The reaction Hf(NEtMe)4 → Hf(NEtMe)3* + NEtMe* (with further changes of bonds; Hf(NEtMe)4 = tetrakis(ethylmethylamido)hafnium) on (-111) facet of monoclinic HfO2 bearing 2.3 terminal and 2.3 bridging hydroxyl (OH) groups per square nanometer (1.31 nm² supercell, gas pressure 10 Pa) was studied in transition-state theory on ωB97M-V//r²SCAN+rVV10 (remark: r2SCAN+rVV10 missed its lab check on sticking probabilities; crowded by its periodic images; with estimated vibrations), where its log k (base 10, k in s⁻¹) for the surface reaction from the adsorbed state at 250 °C equals 5.2. The reaction O-[C10H23Si]* + Hf(NMe2)4 → O-Hf(NMe2)3* + [C10H23Si]NMe2 (Hf(NMe2)4 = tetrakis(dimethylamido)hafnium) at a full inhibitor layer of (dimethylamino)dimethyl(octyl)silane (bound by SiMe2(nOct)(NMe2) + H* → SiC10H23* + C2H7N; 2.8 per nm²), less one molecule per cell, on non-crystalline SiO2 with 4.1 surface OH groups per square nanometer (1.45 nm² supercell, gas pressure 10 Pa) was studied in transition-state theory on rev-vdW-DF2//r²SCAN+rVV10 (remark: not checked against measurements; a higher saddle may lie on the way; an unconfirmed saddle; one patch of a glass that a learned potential made; the reference layer relaxed to a lower form; the slab has a lower form; with estimated vibrations), where its log k (base 10, k in s⁻¹) for the surface reaction from the adsorbed state at 250 °C equals -15.5.